DFT results

regular near-interface Si–Si bond in SiO₂/Si₀.₅Ge₀.₅(001) (Si₀.₅Ge₀.₅ pseudomorphic to Si), 1.6 Å into the Si0.5Ge0.5 from interface 1, total charge +1, reaction: Si-H-Si → Si-Si + H on a nearby anion by HSE06 (remark: one path at one site in one model; not checked against measurements) => forward barrier 1.48 eV
substitutional S at a lattice site 4.6 Å below the stepped Ir(211) surface by r2SCAN+rVV10 on rescaled rev-vdW-DF2 geometries (remark: the same calculation in rev-vdW-DF2 missed its lab check on pure metals) => substitution energy (S taken from gaseous H2S minus H2, Ir returned to solid Ir) 2.71 eV
free pair of neutral molybdenum and lanthanum atoms, lowest electronic state found, classical scattering by the repulsive part of the potential, by centre-of-mass energy by scalar-relativistic MP2 (remark: not checked against measurements; less sure, as one determinant describes the pair poorly; far from CCSD(T), as second order isn't enough) => momentum-transfer cross section (at 300 eV) 3.46 Å², momentum-transfer cross section (at 1000 eV) 1.95 Å², momentum-transfer cross section (at 3000 eV) 1.06 Å²
amorphous SiO₂ with 4.1 OH groups/nm², Si atom (in a molecule with no bond to the surface; bonded to N and 3 C) of intact adsorbed SiMe3(NEt2), coverage 0.69 per nm² by r2SCAN on r2SCAN+rVV10 geometries (remark: one small patch, and a learned potential made the glass; the surface is metastable, as it has a lower form; at best metastable, as a reacted form is lower) => Bader charge of Si (ground state) 2.84 e, Bader charge of Si (with the core hole, counting its charge) 2.09 e, adsorbate's gain of Bader electrons with the core hole (which overstates the charge transfer) 0.06
wurtzite ZnO in P63mc, interstitial N, in its lowest form at each charge by r2SCAN (remark: not checked against measurements) => relaxation volume (charge 0) 11.5 Å³, slope of the formation energy with tensile biaxial strain in the (001) plane (charge 0) -121 meV/%, slope of the formation energy with tensile strain under uniaxial stress along [100] (charge 0, minimum over orientations) -43 meV/%, slope of the formation energy with tensile strain under uniaxial stress along [100] (charge 0, maximum over orientations) -10 meV/%
NbN in P-6m2, Cu migration by the vacancy mechanism, on N's site, paired with a vacancy of N by optB86b-vdW on r2SCAN geometries (remark: not checked against measurements) => solute-vacancy binding energy (positive if they attract) 0.63 eV
gaseous CrO2Me2, name: dimethyldioxochromium by ωB97X-D3(BJ) => Hirshfeld charge on the Cr atom 0.72 e, Hirshfeld charge on each O atom -0.30 e, Hirshfeld charge on each methyl ligand -0.06 e
the reaction Ru(chd)* → Ru* + chd* on Ru(10-11), chd: 1,3-cyclohexadiene by RPBE//rev-vdW-DF2 (remark: DFT didn't follow the whole path) => activation barrier from the adsorbed reactant 1.32 eV
diplatinum silicide(101) surface in I4/mmm, no. 139, outer planes as cut: Pt/Si/Pt/Pt at depths of 0.0/0.8/1.7/3.3 Å, axes: 4.0 × 4.0 × 6.0 Å by optB88-vdW//rev-vdW-DF2 (remark: not checked against measurements) => work function 5.23 eV; vs measured: Pt2Si (I4/mmm): work function 5.6 eV (approximate mid-value of reported values)
low-density a-InGaZnO₄ model with ρ = 4.75 g·cm⁻³, Ga atom (bonded to 4 O; 3.34 Å from the defect) at interstitial H (charge +1; as a hydroxyl; nearest metals In at 2.5 Å, In at 2.5 Å, Zn at 2.6 Å, In at 2.7 Å and In at 2.7 Å) by r2SCAN (remark: not checked against measurements; a learned potential made the glass; without the cell's charged background, about 0.2 eV higher per unit of positive charge; with the core hole its sign may differ) => initial-state Ga 1s binding-energy shift (relative to its element's mean in the defect-free film) 0.25 eV, initial-state Ga 1s binding-energy shift (relative to the same atom without the defect) 0.32 eV
layered hexagonal (held flat) Al0.67Sc0.33N with Ga on 16.7% of the cation sites, clamped to the wurtzite phase's (0001) plane at +3% biaxial strain, one quasi-random Al24Sc16Ga8N48 cell by r2SCAN+rVV10 => effective coordination number of Al 4.0, mean bond length of Al 1.931 Å, effective coordination number of Sc 4.7, mean bond length of Sc 2.092 Å, effective coordination number of Ga 4.0, mean bond length of Ga 1.970 Å
gas-phase reaction SiH3OCH(CH3)2 → SiH2OCH(CH3)2 + H by PBE0-D3(BJ) (remark: not checked against measurements) => reaction enthalpy at 298 K 364.3 kJ/mol, reaction entropy at 298 K and 1 bar 116 J/(mol K)
amorphous HfO₂ with 6.7 OH/nm², reaction Si(nBu)(OH)3 → Si(nBu)(OH)2* + OH* (Si(nBu)(OH)3 = butyltrihydroxysilane), 1.19 nm² cell by r2SCAN+rVV10 (remark: not checked against measurements; one patch of a glass that a learned potential made; other bonds change too) => reaction energy (from the separated reactants to the adsorbed products) -1.22 eV
Mo(110), with half a layer of O in threefold hollows (2×1), C atom (bonded to 3 C) of intact adsorbed benzaldehyde, coverage 0.89 per nm² by PBEsol ΔSCF on r2SCAN+rVV10 geometries (remark: not checked against measurements) => core-level C 1s binding-energy shift (relative to C bonded to 3 C in gaseous benzaldehyde, after adding the adsorbate-free surface's work function) -1.55 eV
CuAl2 in I4/mcm, free-standing 1.84 nm thick (110) film, 17 atomic layers, both faces Al-terminated and cut 1.35 Å above the next Al layer, with 4.9 H atoms/nm² adsorbed in an ordered layer on the top face by r2SCAN (remark: this method missed its lab check on elements' work functions) => work function (mean of the top and bottom faces) 4.37 eV
surface-bound Ta(CH₃O)₃ on silicon-terminated TaSi₂(101̄2) by rev-vdW-DF2 (remark: the surface itself rearranges) => net Bader charge on the adsorbate -0.03 e, work function change on adsorption (one adsorbate per 1.53 nm²) -0.84 eV, highest harmonic wavenumber of the adsorbate 3031 cm-1